Simulation summary

1. model structure 2 for the SiO2-on-Si(001) system, Si atom (bonded to 1 H at 1.63 Å, 1 O at 1.64 Å and 2 Si at 2.35 Å; bonded to the added H; 2.8 Å into the Si from the interface) at a regular Si-Si bond with added H (charge +1; 1.9 Å into the Si from the interface) in a stack: HSE06 ΔSCF (remark: atoms' shifts narrowly missed their lab check; one small model of the interface; the frozen core made Si's shifts 12% too large in test molecules) core-level Si 2p binding-energy shift (relative to the mean line inside the Si without the defect) 2.28 eV
2. c-Si, Te_Si center, charge +2, atom: Si with 3 Si at 2.35 Å and 1 Te at 2.62 Å, 2.6 Å from the defect: r²SCAN ΔSCF (remark: such values missed their lab check; one k-point can split like atoms by about 0.3 eV; the frozen core may make Si's shifts 10 to 20% too large) core-level Si 2p binding-energy shift (relative to the perfect crystal) 1.29 eV, initial-state part of the Si 2p shift (relative to the perfect crystal) 1.33 eV, final-state (screening) part of the Si 2p shift (relative to the perfect crystal) -0.04 eV
3. SiO2 on the polar planes of SiC (4H polytype), Si atom (bonded to 4 C at 1.84 to 1.99 Å; bonded to the added C; 3.2 Å into the 4H-SiC from the interface at the Si face (0001) of 4H-SiC) at interstitial C (charge +2; 4.2 Å into the 4H-SiC from the interface at the Si face (0001) of 4H-SiC) in a stack: HSE06 ΔSCF (remark: atoms' shifts narrowly missed their lab check; one small model of the interface; the frozen core made Si's shifts 12% too large in test molecules) core-level Si 2p binding-energy shift (relative to the mean line inside the 4H-SiC without the defect) 1.63 eV